Sb-doped a-Ti₀.₃₃(Si,Ge)0.67/Si₀.₅Ge₀.₅ contact (sample 2, dopant on Ge site 4 in plane 1, next to 2 Ti, 2 Ge and 1 Si) | r2SCAN | volume expansion caused by the dopant 7.85 Å3 | residual energy following removal of the dopant impurity 7e-05 eV | unsigned residual change in volume following dopant removal 0.10 Å3
W Σ9(114) GB + P_i (site 1) + C_i (site 3) | r2SCAN | average segregation energy per defect -2.32 eV | specific grain-boundary energy -0.87 J/m2 | volume expansion per unit boundary area 0.824 Å
O₂ on Ir(111) at an oxygen coverage of 1/2 ML | the mean of r²SCAN and BEEF-vdW | activation barrier for dissociation of O₂ 0.48 eV | O₂ dissociative chemisorption energy -1.17 eV | work function before O₂ adsorption 6.22 eV
site-to-site hopping of arsenic along the Si⁰–Si²⁺–O linkage at the SiO₂/Si(001) boundary (model A, entry 8, Si–Si bond of 2.39 Å, Si–O–Si bond angle of 136°) | HSE06 (CP2K, on relaxed structures, spin orbit: False) | E_final − E_initial for the jump 1.63 eV
a Σ3(112) grain boundary in Ir with S in hole 1 | r2SCAN | average segregation energy per defect -0.95 eV | specific grain-boundary energy 0.1 J/m2 | volume expansion per unit boundary area 0.875 Å | area-specific resistance (ASR) 0.846 fΩ m²
interstitial As in the amorphous film of an a-Ti₀.₅₀(Si,Ge)0.50/Si₀.₅Ge₀.₅ contact (site 1, 1 Ti, 3 Ge and 4 Si neighbors, sample 14) | HSE06 (VASP, unrelaxed, k points: 2) | E_seg relative to the bulk 3.79 eV | ΔΦ_Bn 0.077 eV
a (10-13) grain boundary in Ru with C for its roomy atom | PET-MAD (a learned potential) | average segregation energy per defect 1.66 eV | specific grain-boundary energy 1.82 J/m2 | volume expansion per unit boundary area 0.936 Å
substitutional P on Si site 1 (2 Ti, 1 Ge and 3 Si neighbors) in plane 1 of the amorphous Ti₀.₅₀(Si,Ge)0.50/Si₀.₅Ge₀.₅ interface (sample 4) | r²SCAN (our DFT code, unrelaxed, k points: 2) | E_seg relative to the bulk -0.64 eV | ΔΦ_Bn -0.092 eV